Calculated properties

Compound & System & Functional & Remark & Result \\
\hline
α-cristobalite SiO2(101) with 4.9 single silanols per nm² & reaction O-H* + AlMe2(OiPr) → O-AlMe2* + iPrOH (first ligand exchange), 1.63 nm² cell & HSE06-D3(BJ)//r2SCAN+rVV10 & - & calculated thin-slab band gap including surface states before the reaction 7.75 eV; highest occupied orbital energy E$_{HOMO}$ of the unreacted slab (vacuum level at zero) -9.19 eV; vacuum-referenced LUMO level of the slab prior to the reaction -1.44 eV; calculated band gap of the thin slab at the transition state (surface states included) 6.12 eV; calculated thin-slab E$_g$ including surface states after reaction and desorption of any gaseous byproduct 5.65 eV; vacuum-referenced highest occupied level of the reacted slab once any volatile product has desorbed -7.13 eV \\
Cl-terminated Si(111) & reaction GeH4(g) + Cl* → GeH3* + HCl(g) (exchange with a surface group; the two bonds swap partners) at a surface Si atom, 1.15 nm² cell & r2SCAN+rVV10 & its k-points omit Γ, so the gap may be too wide & calculated thin-slab band gap including surface states before the reaction 1.19 eV; calculated band gap of the thin slab at the transition state (surface states included) 1.20 eV; calculated thin-slab E$_g$ including surface states after reaction and desorption of any gaseous byproduct 1.20 eV \\